La3CuO6 [P2/m, No. 10] by r2SCAN+U+rVV10 -> net magnetization 0.0 μ_B/atom
MgAuGa [P4/nmm, No. 129] by r2SCAN -> net magnetization 0.0 μ_B/atom
Zn3In2MoO9 [Cmcm, No. 63] by HSE06 -> net magnetization 0.0 μ_B/atom
Ca2CuN2 [I4/mmm] by r2SCAN (remark: the magnetic order is undecided) -> net magnetization 0.2 μ_B/atom
LaY3Sb4 [Pm-3m, No. 221] by r2SCAN -> net magnetization 0.0 μ_B/atom
TlCuCd2Sb2Se6 [I-42m, No. 121] by r2SCAN -> net magnetization 0.0 μ_B/atom
TiIr2Be [Fm-3m, No. 225] by r2SCAN -> net magnetization 0.0 μ_B/atom
Sb3AsO6 [Pc, No. 7] by r2SCAN+rVV10 -> net magnetization 0.0 μ_B/atom
RbSrSb [P4/nmm, No. 129] by r2SCAN -> net magnetization 0.0 μ_B/atom
PtHgZn [Pmmm, No. 47] by r2SCAN+rVV10 -> net magnetization 0.0 μ_B/atom
TiZn2In [P4/mmm, No. 123] by r2SCAN -> net magnetization 0.0 μ_B/atom
Ca3Y2C10 [Immm] by r2SCAN -> net magnetization 0.0 μ_B/atom
Ge4SiO4TeSe5 [P-4, No. 81] by r2SCAN -> net magnetization 0.0 μ_B/atom
Zr4NbN2 [I4/mmm, No. 139] by PBEsol -> net magnetization 0.0 μ_B/atom
Sr2YO3 [Immm, No. 71] by r2SCAN+rVV10 -> net magnetization 0.0 μ_B/atom
AlZr8N7 [P6_3/mmc, No. 194] by r2SCAN -> net magnetization 0.0 μ_B/atom
Ba4Pb2Ti4SnNb4O24 [P-42m] by r2SCAN -> net magnetization 0.0 μ_B/atom
Li2NiPdO4 [P2/m] by r2SCAN+U -> net magnetization 0.0 μ_B/atom
LiIn3GaP3TeS [Imm2, No. 44] by r2SCAN+rVV10 -> net magnetization 0.0 μ_B/atom
ordered Cd0.5Zn0.5I2 [I4_1cd, No. 110] by r2SCAN -> net magnetization 0.0 μ_B/atom
MnVO4 [C2/m, No. 12] by r2SCAN+U -> net magnetization 0.0 μ_B/atom
Sc3B4Se [P-6m2, No. 187] by PBEsol -> net magnetization 0.0 μ_B/atom
BaTeF [Cmce, No. 64] by r2SCAN -> net magnetization 0.0 μ_B/atom
Ca2InSb13 [Fm-3m] by r2SCAN+rVV10 -> net magnetization 0.0 μ_B/atom
ScGa2O4 [C2/m, No. 12] by HSE06 -> net magnetization 0.0 μ_B/atom
RbTeO3 [I4mm, No. 107] by r2SCAN -> net magnetization 0.0 μ_B/atom
KSe3 [C2/m, No. 12] by r2SCAN -> net magnetization 0.0 μ_B/atom
CoAuO2 [P6_3/mmc, No. 194] by r2SCAN+U -> net magnetization 0.0 μ_B/atom
ZnAlSbTe [Pmn2_1, No. 31] by r2SCAN -> net magnetization 0.0 μ_B/atom
La2RuOs3 [R-3m, No. 166] by revTPSS -> net magnetization 0.0 μ_B/atom
Ca11Bi2O11 [I4/mmm, No. 139] by rev-vdW-DF2 -> net magnetization 0.0 μ_B/atom
CdBi2O [Pmna] by r2SCAN -> net magnetization 0.0 μ_B/atom